Formula & Case & Functional & Remark & Result \\
\hline
abstraction Ti(CH$_3$)Cl$_3$(g) + H(g) → Ti(CH$_3$)Cl$_2$(g) + HCl(g) & - & PW6B95-D3(BJ)//ωB97X-D3(BJ) & the same calculation in ωB97M-V missed its lab check on transition metals' reaction enthalpies & ΔH$_r$(T = 298 K) -28.9 kJ/mol \\
gas-phase ligand exchange between MoO$_2$Br$_2$ and SiCl$_4$ to form MoO$_2$BrCl and SiBrCl$_3$ & - & ωB97M-V//ωB97X-D3(BJ) & not checked against measurements & ΔH$_r$(T = 298 K) 11.4 kJ/mol; Δ$_r$G(100 °C, 1 bar) 4.5 kJ/mol; Δ$_r$G(200 °C, 1 bar) 2.6 kJ/mol; Δ$_r$G(300 °C, 1 bar) 0.7 kJ/mol; Δ$_r$G(400 °C, 1 bar) -1.2 kJ/mol \\
gas-phase reaction AlH2Cl → AlCl + H2 & - & ωB97M(2)//PBE0-D3(BJ) & not checked against measurements & ΔH$_r$(T = 298 K) 63.4 kJ/mol \\
gas-phase reaction GaH2(nPr) → GaH3 + propene & - & r2SCAN-D4//PBE0-D3(BJ) & not checked against measurements & 298 K reaction enthalpy 104.5 kJ/mol \\
gas-phase reaction CF4 → CF3 + F & - & r2SCAN-D4//PBE0-D3(BJ) & - & ΔH$_r$(T = 298 K) 525.0 kJ/mol \\
the gas-phase reaction Ru(tmm)(CO)2 + HOSiH2OSiH2OH → RuH(OSiH2OSiH2OH)(tmm)(CO)2 & second reactant: a molecular model of a pair of neighbouring silanols; surface modeled: silica; tmm: trimethylenemethane & ωB97M-V//ωB97X-D3(BJ) & not checked against measurements; the pair has a much lower bound form, so the molecule may stay on the site instead; the new group bends back onto the metal, which a surface may not allow; a species has a lower, rearranged form; a species is a high-lying triplet, not what would really form & ΔH$_r$(T = 298 K) 120.6 kJ/mol; Δ$_r$G(100 °C, 1 bar) 188.8 kJ/mol; Δ$_r$G(200 °C, 1 bar) 207.2 kJ/mol; Δ$_r$G(300 °C, 1 bar) 225.2 kJ/mol; Δ$_r$G(400 °C, 1 bar) 243.0 kJ/mol \\
gas-phase ligand exchange between ScBr$_3$ and Zn(C$_2$H$_5$)$_2$ to form Sc(C$_2$H$_5$)Br$_2$ and Zn(C$_2$H$_5$)Br & - & CCSD(T)//ωB97X-D3(BJ) & not checked against measurements & ΔH$_r$(T = 298 K) 23.8 kJ/mol \\
gas-phase reaction Al(Me-amd)(CH3)2 → Al(Me-amd)(CH3) + CH3 & Me-amd: N,N'-dimethylacetamidinate & ωB97M-V//PBE0-D3(BJ) & not checked against measurements & ΔH$_r$(T = 298 K) 370.6 kJ/mol \\
the gas-phase reaction SiCl3OCH(CH2N(CH3)2)(CH3) → CH3N(CH3)CH2CHCH2 + SiCl3OH & - & optB88-vdW//PBE0-D3(BJ) & not checked against measurements & ΔH$_r$(T = 298 K) 76.4 kJ/mol \\
gas-phase oxidative addition of Si$_2$H$_6$ to [Ir(acac)(cod)] to give [Ir(SiH$_3$)$_2$(acac)(cod)] & acac: acetylacetonate, cod: 1,5-cyclooctadiene & PW6B95-D3(BJ)//ωB97X-D3(BJ) & the same calculation in ωB97M-V missed its lab check on transition metals' reaction enthalpies & ΔH$_r$(T = 298 K) -74.2 kJ/mol \\
the gas-phase oxidative addition PtCl2(CO)2 + N2H4 → Pt(NH2)2Cl2(CO)2 & - & PW6B95-D3(BJ)//ωB97X-D3(BJ) & the same calculation in ωB97M-V missed its lab check on transition metals' reaction enthalpies & ΔH$_r$(T = 298 K) 81.3 kJ/mol \\
gas-phase reaction MoO2HF → MoO2 + HF & - & PBE0-D3(BJ) & not checked against measurements & 298 K reaction enthalpy 297.3 kJ/mol; reaction entropy change at 298 K, 1 bar 147 J/(mol K) \\